Simulation summary

Calculations on an isolated sheet of CdLiI3 (C2/m, No. 12) (layer count 2) with rev-vdW-DF2 yield an ionisation energy of 6.37 eV.
Calculations on a PbCs2BrI3(100) slab (Immm, No. 71) (8.8 Å thick) with MS0 yield an ionisation energy of 5.12 eV.
Calculations on the (001) surface of BiInO3 (Pnma) (8.4 Å film) with DFT (LDA) yield an ionisation energy of 5.54 eV.
Calculations on a lithium azide(11-20) slab (R-3m, No. 166) (8.1 Å thick) with TM yield an ionisation energy of 5.82 eV.
With DFT-HSE06, we obtain for a sodium iodate(100) slab (Pnma, No. 62) (9.6 Å thick) an ionisation energy of 7.88 eV.
With TASK, we obtain for the (10-10) surface of K2HfH6 (P-62m) (10.9 Å film) an ionisation energy of 3.79 eV.
With DFT-HSE06, we obtain for a Br-on-I substitution (next to 1 Bi, 4 I, 4 O and 4 Y) in a sheet of BiYO2I2 (site fraction 1/8) (remark: doubtful) an ionisation energy of 6.81 eV.
Calculations on an isolated sheet of PtHf2S3Se3 (Cm, No. 8) (layer count 2) with HSE06+D3 (remark: doubtful) yield an ionisation energy of 6.16 eV.
Calculations on a MnCrSb2O8(010) slab (Cmmm, No. 65) (9.9 Å thick) with DFT-HSE06 (remark: not the ground state) yield an ionisation energy of 7.70 eV.
Calculations on an InCuSTe(010) slab (Cc, No. 9) (12.4 Å thick) with HSE03 yield an ionisation energy of 5.41 eV.
Calculations on a cobalt tellurite(100) slab (Pnma, No. 62) (12.0 Å thick) with r²SCAN+rVV10 (remark: not the ground state) yield an ionisation energy of 6.12 eV.
With DFT-PBEsol, we obtain for a PbHgO3(11-20) slab (R-3, No. 148) (11.6 Å thick) an ionisation energy of 6.63 eV.
Calculations on the (010) surface of ScWN3 (P21/m) (3.5 Å film) with TM yield an ionisation energy of 4.37 eV.
Calculations on a Sn2CdPbTe4(010) slab (C2/m, No. 12) (6.6 Å thick) with DFT-HSE06 yield an ionisation energy of 4.60 eV.
With DFT-PBEsol, we obtain for a silver indium selenide(100) slab (Pna2_1, No. 33) (3.7 Å thick) an ionisation energy of 5.61 eV.
With HSE06+D3(BJ), we obtain for an isolated sheet of platinum ditelluride (P6_3mc, No. 186) (1L) an ionisation energy of 5.00 eV.
Calculations on the (100) surface of IrBiS (Pca21) (6.1 Å film) with DFT-HSE06 yield an ionisation energy of 4.81 eV.
Calculations on an isolated sheet of rhenium ditelluride (P-1, No. 2) (layer count 2) with DFT (LDA) yield an ionisation energy of 4.72 eV.
With DFT-PBEsol, we obtain for the (001) surface of Zn2ZrF8 (C2/m) (8.5 Å film) an ionisation energy of 8.24 eV.
With HISS, we obtain for a PbK2SSe(010) slab (P2_1/m, No. 11) (6.5 Å thick) an ionisation energy of 4.43 eV.
With rVV10, we obtain for an isolated sheet of SnZrS4 (C2/m, No. 12) (1L) an ionisation energy of 6.78 eV.
With DFT-HSE06, we obtain for a GaInPSb(010) slab (Cm, No. 8) (8.5 Å thick) an ionisation energy of 5.29 eV.
With DFT-r2SCAN, we obtain for the (111) surface of Cs2PoI6 (Fm-3m) (6.8 Å film) an ionisation energy of 6.15 eV.
Calculations on an isolated sheet of HfTeSe4 (P2/m, No. 10) (layer count 4) with HSE06+D3(BJ) yield an ionisation energy of 5.82 eV.